r2SCAN+rVV10 run on As3LaMg3 in R-3, no. 148, at 300 K finished: third-order force as a percentage of the second-order force for classical thermal displacements = 19, percent 4-phonon contribution to τ⁻¹ of heat-carrying phonons = 3, percentage contribution of tunneling to thermal conductivity = 3
r2SCAN+rVV10 run on Pt2SnS6 in C2/m, at 300 K finished: lattice contribution to the thermal conductivity parallel to a = 3.5 W m-1 K-1, lattice thermal conductivity κ_l in the b direction = 58 W m-1 K-1, κ_ph ∥ c = 29 W m-1 K-1